{"formula": "Re2TiTa", "sg": "P2/m, #10", "case": "-0.5% (001) biaxial strain", "xc": "DFT-PBEsol", "density of states within about 0.2 eV of the Fermi level [states/eV per atom]": 0.511, "energy relative to the unstrained cell [meV/atom]": 1.020, "mean in-plane stress, positive in tension [GPa]": -2.217}
{"formula": "CuCo2Ni", "sg": "P3m1", "case": "on the lattice of IrCo2Ni", "xc": "DFT-PBE", "density of states within about 0.2 eV of the Fermi level [states/eV per atom]": 0.859, "mean Fermi velocity [10⁵ m/s]": 3.283, "spin polarisation near the Fermi level [%]": -59.74, "largest spin moment on one atom [μB]": 1.710}
{"formula": "VTiHf2N4", "sg": "P4mm, #99", "case": "uniaxially strained by -3.6% along [100]", "xc": "DFT (LDA)", "density of states within about 0.2 eV of the Fermi level [states/eV per atom]": 0.506}
{"formula": "MgIrAs2", "sg": "R3m", "case": "on the lattice of MgIrP2", "xc": "optB88-vdW", "density of states within about 0.2 eV of the Fermi level [states/eV per atom]": 0.491, "mean Fermi velocity [10⁵ m/s]": 5.585}
{"formula": "TiIrNi2Si4", "sg": "Pm", "case": "on the lattice of TiIrPd2Si4", "xc": "DFT (LDA)", "density of states within about 0.2 eV of the Fermi level [states/eV per atom]": 0.352}
{"formula": "ordered Ta0.5Nb0.5B", "sg": "R-3m, #166", "xc": "WC", "density of states within about 0.2 eV of the Fermi level [states/eV per atom]": 0.200, "mean Fermi velocity [10⁵ m/s]": 5.969}
{"formula": "Al4NiTi", "sg": "Amm2, #38", "case": "+1.5% shear deformation between [100] and [001]", "xc": "DFT-PBEsol", "density of states within about 0.2 eV of the Fermi level [states/eV per atom]": 0.544, "energy relative to the unstrained cell [meV/atom]": 0.944, "shear stress [GPa]": 1.402}
{"formula": "AlGaNSb", "sg": "P-6m2, #187", "xc": "WC", "density of states within about 0.2 eV of the Fermi level [states/eV per atom]": 0.509, "mean Fermi velocity [10⁵ m/s]": 3.765}